Computed values

Calculations on a film of Ir(100) [Fm-3m] on ZrSi2(010) [Cmcm], lattice match 2 with r²SCAN+rVV10 yield a separation work of 6.23 J m-2, a shortest interatomic distance across the interface of 2.42 Å and a Φ(Ir) − Φ(ZrSi2) of 1.59 eV.
With r2SCAN meta-GGA, we obtain for the PbGeO4 (111) surface [#60] a surface energy σ of 1.04 J m-2.
With r²SCAN+rVV10, we obtain for a film of Cu(111) [Fm-3m] on PtCoO2(01-12) [R-3m], lattice match 3 a separation work of 2.32 J m-2, a shortest interatomic distance across the interface of 1.99 Å and a Φ(Cu) − Φ(PtCoO2) of -0.209 eV.
With r²SCAN+rVV10 with HSE06 band edges, we obtain for ZnO(10-10) [P63mc] with a NaHF2(01-12) [R-3m] overlayer a VBM of NaHF2 relative to ZnO of -3.89 eV and a CBM of NaHF2 relative to ZnO of 3.00 eV.
With r²SCAN+rVV10, we obtain for a film of Ni(111) [Fm-3m] on Cu(111) [Fm-3m] a separation work of 4.22 J m-2, a shortest interatomic distance across the interface of 2.48 Å and a Φ(Ni) − Φ(Cu) of -0.0897 eV.
With r2SCAN meta-GGA, we obtain for PdGe on top of InAs(110) an interfacial energy γ of 0.671 J m-2.
Calculations on a film of Au(100) [Fm-3m] on Ag2GeS3(110) [Cmc21] with r²SCAN+rVV10 (remark: this method failed a lab check: work of separation) yield a separation work of 1.25 J m-2.
With HSE06+SOC, we obtain for a Cd0.9375Zn0.0625Se/Mg0.5Zn0.5Se heterostructure grown on InP(001) a CBM of Mg0.5Zn0.5Se relative to Cd0.9375Zn0.0625Se of 0.977 eV, a VBM of Cd0.9375Zn0.0625Se relative to Mg0.5Zn0.5Se of 0.431 eV, a computed energy gap of Cd0.9375Zn0.0625Se of 1.36 eV and a computed energy gap of Mg0.5Zn0.5Se of 2.76 eV.
Calculations on Fm-3m BaF2(111) on I41/a AgTcO4(001) with r²SCAN+rVV10 with HSE06 band edges yield a VBM of BaF2 relative to AgTcO4 of -1.87 eV and a CBM of BaF2 relative to AgTcO4 of 4.45 eV.
Calculations on ScNiBi(110) [F-43m] with a LiI(110) [Fm-3m] overlayer, lattice match 2 with r²SCAN+rVV10 with HSE06 band edges yield a VBM of LiI relative to ScNiBi of -3.52 eV and a CBM of LiI relative to ScNiBi of 1.24 eV.
Calculations on In4ClF3 [#146] with r²SCAN+rVV10 yield a formation energy from the elements of -1.57 eV atom⁻¹.
With r²SCAN+rVV10 with HSE06 band edges, we obtain for Bi2OS2(001) [P4/nmm] covered by TiN(100) [Fm-3m] (remark: this method failed a lab check: a barrier's change between two metals on one substrate) a p-type barrier height of 1.38 eV.
Calculations on GaN(10-10) [P63mc] covered by NdCd(111) [Pm-3m], lattice match 2 with r²SCAN+rVV10 with HSE06 band edges (remark: this method failed a lab check: a barrier's change between two metals on one substrate; 4f levels left out) yield an n-type barrier height of 0.957 eV and a p-type barrier height of 2.24 eV.
With r²SCAN+rVV10, we obtain for Pt(001) on Sr-ended SrHfO3(010) (orthorhombic perovskite structure) (remark: this method failed a lab check: a work of adhesion's change between two substrates) an ideal work of separation (W_sep) of 1.51 J m-2, a W_adh (upper limit 2 × metal surface energy) of 1.51 J m-2 and an equilibrium contact angle of 113 degrees.
With r²SCAN+rVV10, we obtain for Pm-3m ScF3(110) on R-3c IrF3(10-14) a separation work of 2.02 J m-2, a shortest interatomic distance across the interface of 1.98 Å and an interfacial dipole of 0.842 eV.
With r2SCAN meta-GGA, we obtain for amorphous SiO2/HfO2 with an oxide layer of 75% Cs and 25% Sc (remark: a learned potential made the glass) a thickness added by the inserted layer of 3.47 Å and a (E − E_crystalline oxide) per cation of -1.26 eV.
Calculations on a film of NaCl(100) [Fm-3m] on LiCoO2(10-14) [R-3m] with r²SCAN+rVV10 yield a separation work of 0.389 J m-2, a shortest interatomic distance across the interface of 2.52 Å and an interfacial dipole of -0.918 eV.
Calculations on Ti on top of GaP(001) with r2SCAN meta-GGA yield an interfacial energy γ of -1.70 J m-2.
Calculations on P6/mmm YCu5(10-10) on Pmc21 AlGaN2(010) [wurtzite (10-10)] with r²SCAN+rVV10 with HSE06 band edges (remark: this method failed a lab check: a barrier's change between two metals on one substrate) yield an n-type barrier height of 1.69 eV and a p-type barrier height of 2.70 eV.
With r²SCAN+rVV10, we obtain for a film of TaAs(103) [I41md] on HgF2(111) [Fm-3m] (remark: this method failed a lab check: work of separation) a separation work of 1.76 J m-2.
Calculations on P63/mmc MnAs(10-11) on P63/mmc BN(0001), fit 2 with r²SCAN+rVV10 (remark: this method failed a lab check: work of separation) yield a separation work of 0.424 J m-2.
Calculations on a film of ScF3(110) [Pm-3m] on RhF3(10-14) [R-3c] with r²SCAN+rVV10 yield a separation work of 1.91 J m-2, a shortest interatomic distance across the interface of 1.95 Å and an interfacial dipole of 1.23 eV.
Calculations on P-3m1 MgI2(0001) on Pnma SrCaGe(001) with r²SCAN+rVV10 with HSE06 band edges yield a VBM of MgI2 relative to SrCaGe of -3.86 eV and a CBM of MgI2 relative to SrCaGe of -0.576 eV.
Calculations on Nb5S4 [#87] with r2SCAN meta-GGA yield a crystal density of 6.33 g/cm^3, a decomposition energy ΔEd (compound minus competing phases) of 12 meV per atom, an E_coh of 5.91 eV atom⁻¹ and a D(EF) of 0.53 per eV per atom.